* V3Tl2O8 in P4bm: PBE+U formation energy -2.14 eV/atom
* TaNbCN in #6: LDA (remark: doubtful: it includes the strain energy of another functional's geometry) formation energy -0.49 eV/atom
* MgCd2ZnSe4 in Cm: optB88-vdW (remark: doubtful: it includes the strain energy of another functional's geometry) formation energy -0.80 eV/atom
* Cd2HfPbO6 in I4/m: vdW-DF-cx (remark: doubtful: it includes the strain energy of another functional's geometry) formation energy -1.74 eV/atom
* ZrW₃Si₄ in #25: PET-OMAD-S (machine-learned potential) (remark: doubtful: it relaxed to a cell whose proportions differ from the given one's by over 8%) formation energy -0.21 eV/atom
* HfZrN₂ in #123: r2SCAN (remark: doubtful: it includes the strain energy of another functional's geometry) formation energy -1.98 eV/atom
* SrHgCl₃ in #161: vdW-DF-C09 formation energy -1.80 eV/atom
* Sc₂ZnSi in #123: SevenNet-l3i5 (machine-learned potential) formation energy -0.57 eV/atom